Calculated properties

α-cristobalite SiO2(101) with 4.9 single silanols per nm², reaction Al-O-H* + GaMe3 → Al-O-GaMe2* + CH4 (next cycle's ligand exchange; following O-H* + AlMe3 → O-AlMe2* + CH4 and then O-AlMe2* + H2O → O-AlMe(OH)* + CH4 and then O-AlMe(OH)* + H2O → O-Al(OH)2* + CH4; the grafted Al is bonded to one O and one OH of the surface), 1.63 nm² cell by transition-state theory on rev-vdW-DF2//r2SCAN+rVV10 (remark: r2SCAN+rVV10 missed its lab check on barriers; the reference surface relaxed to a lower form; the starting fragment isn't quite the equation's) → log10 of the gas-surface reaction rate per available site (s⁻¹) at a reactant partial pressure of 1 Torr and 400 °C 4.2, log10(k/s⁻¹) from the adsorbed state at 100 °C 9.0, log10(k/s⁻¹) from the adsorbed state at 200 °C 10.0, log10(k/s⁻¹) from the adsorbed state at 300 °C 10.7, log10(k/s⁻¹) from the adsorbed state at 400 °C 11.1